At the r2SCAN level, Zn2SnSiAs4 in I-4 shows an enthalpy of formation of -0.26 eV per atom.
At the r2SCAN level, Ca₁₁Fe₂N₁₀ in Cm, no. 8 (at T = 600 K) shows a median free path ℓ of the phonons that carry heat of 8.7 nm, a median speed of heat-carrying phonons of 3.0 km s⁻¹ and a median relaxation time of heat-carrying phonons of 2.8 ps.
At the HSE06+SOC level, hole carriers in germanium diselenide (GeSe₂) in Ibam, no. 72 shows a S (900 K, doping 1e+18 cm⁻³) of 728 μV K⁻¹, a S (900 K, doping 1e+19 cm⁻³) of 530 μV K⁻¹, a S (900 K, doping 1e+20 cm⁻³) of 339 μV K⁻¹ and a S (900 K, doping 1e+21 cm⁻³) of 171 μV K⁻¹.
At the r2SCAN level, CsNdO₂ in P6₃/mmc, no. 194 shows a position of the strongest infrared absorption band of 202 cm-1, a maximum IR mode intensity of 2147 km/mol, a sum of infrared (IR) band intensities of 2929 km/mol and a highest polar LO phonon frequency of 456 cm-1.
At the r2SCAN+rVV10 level, Sr2CaSe3 in Immm (at 600 K) shows a cubic anharmonic force as a percentage of the harmonic force at classical thermal displacements of 26, a percentage of the inverse lifetime of heat-carrying phonons due to four-phonon collisions of 19 and a percentage contribution of tunneling to thermal conductivity of 5.
According to r2SCAN, Sr3Pt2O6 in C2/c has a highest lattice vibrational frequency of 635 cm-1, a highest zone-centre LO frequency of 634 cm-1, a mean phonon frequency of 299 cm-1, a Debye temperature from the mean phonon frequency of 574 K, a largest gap in the vibrational density of states (VDOS) of 38 cm-1 and a vibrational zero-point energy of 55.7 meV per atom.
According to r2SCAN, CuAl in P2₁/m, no. 11 has an unscreened plasma frequency of 6.2 eV, a root-mean-square Fermi velocity of 0.97 ×10⁶ m/s, a logarithmic average phonon frequency ω_log of 20 meV, a coupling-weighted RMS phonon energy of 27 meV, a λ⟨ω²⟩ of 170 meV² and a phonon energy ħω where cumulative λ(ω) reaches λ/2 of 20 meV.
At the HSE06+SOC level, electrons in the conduction band of La₃Mg₂Sb₃O₁₄ in R3̄m, no. 166 shows a peak thermoelectric power factor per relaxation time at 300 K of 2.6 ×10¹⁰ W/(m K² s), a peak thermoelectric power factor per relaxation time at 600 K of 7.2 ×10¹⁰ W/(m K² s) and a peak thermoelectric power factor per relaxation time at 900 K of 13 ×10¹⁰ W/(m K² s).